formula; space group; method; remark; result
YAlGeO5; Pbam; r2SCAN; -; "E above hull 0.0 meV per atom; atomization energy per atom 6.24 eV per atom; D_calc 5.27 g/cm^3"
Ba2LuInSe5; Cmc21; r2SCAN+rVV10 and r2SCAN; signs depend on the cell's orientation; "d15 coefficient 1.3 pC/N; d24 coefficient 5.3 pC/N; d31 coefficient -1.1 pC/N; d32 coefficient 5.3 pC/N; d33 coefficient -0.3 pC/N"